| Formula | Space group | Case | measured | Functional | Remark | Result |
|---|---|---|---|---|---|---|
| SrFe2ScAsO3 | I4mm | (101) surface | - | r2SCAN | - | surface formation energy 0.77 J m-2 |
| Mg4In14Sb17 | Cm | - | - | r2SCAN+rVV10 | - | net spin moment 0.00 μ_B/atom |
| VSe2 | Pa-3 | - | - | r2SCAN+rVV10 | - | formation enthalpy -0.82 eV per atom |
| Ba4CoFeN4 | Cm | - | - | r2SCAN | the magnetic order is undecided | net spin moment 0.00 μ_B/atom |
| Y2Mo2O7 | I41/a | bands: r2scan, kelvin: 600 | - | r2SCAN+DMFT on the frontier bands at 600 K, paramagnetic | - | paramagnetic bandgap E_g from DMFT in the frontier-band subspace 1.6 eV; lasting local magnetic moment from dynamical mean-field theory for the frontier bands 2 μB |
| MgAl2Se4 (0001) surface | R-3m | - | - | r2SCAN+rVV10 | - | surface formation energy 0.12 J m-2 |
| Y2ZnNiSe5 | P1 | - | - | r2SCAN+rVV10 | - | formation enthalpy -1.41 eV per atom |
| Ba2GaO3 | Pc | - | - | r2SCAN | - | density 5.54 g cm⁻³; energy above the lowest-energy combination of other phases 29 meV/atom; cohesive energy 5.09 eV per atom |
| Cs2SiP2 | Ibam | - | - | r2SCAN | - | B_0 20 GPa |
| LiFeRh4Al6 | P-3m1 | - | - | r2SCAN | - | B_0 167 GPa |
| VO (0 1 0) surface | Cmcm | - | - | r2SCAN | - | surface formation energy 1.71 J m-2 |
| GeSe2 | Pmc21 | - | GeSe2 (amorphous): density 4.22 g/cm³; GeSe2 (phase not stated): cohesive energy 3.14 eV per atom (heats of formation) | r2SCAN+rVV10 | - | density 4.81 g cm⁻³; cohesive energy 3.42 eV per atom |